DFT results

crystal & case & functional & remark & ⁶⁹Ga isotropic HFC constant [MHz] & principal ⁶⁹Ga hyperfine coupling constant of smallest magnitude [MHz] & ⁶⁹Ga hyperfine coupling Ayy (intermediate-magnitude principal value) [MHz] & largest-magnitude principal value of the ⁶⁹Ga hyperfine tensor [MHz] \\
\hline
amorphous phase of InGaZnO₄ (270 K/ps quench) & Ga atom (neighbours O at 1.83, 1.85, 1.85 and 1.86 Å; nearest metal Zn at 3.13 Å; 3.06 Å from the defect) at interstitial H (charge 0; as H on metal; nearest metals Zn at 1.7 Å, In at 2.1 Å, Ga at 2.7 Å, Zn at 2.8 Å and Ga at 3.0 Å) & HSE06 on r2SCAN geometries & a learned potential made the glass; the structure isn't a minimum in HSE06; this method's Ga and In couplings were 30 to 70% too small in two measured radicals; the isotropic part lacks core polarization; this form is never the stable one in HSE06 & -24.9 & -24.3 & -25.0 & -25.5 \\
non-crystalline Ga₂O₃ & Ga atom (neighbours O at 1.89, 1.90, 1.98, 2.02, 2.08 and 2.11 Å; nearest metal Ga at 2.94 Å; 4.27 Å from the defect) at an O vacancy (charge +1; the missing O was bonded to 4 Ga; nearest metals Ga at 1.7 Å, Ga at 2.1 Å, Ga at 2.2 Å, Ga at 2.3 Å and Ga at 3.3 Å) & HSE06 on r2SCAN geometries & not checked against measurements; a learned potential made the glass; this method's Ga and In couplings were 30 to 70% too small in two measured radicals; the isotropic part lacks core polarization; this form is never the stable one in HSE06 & 55.8 & 52.9 & 53.2 & 61.3 \\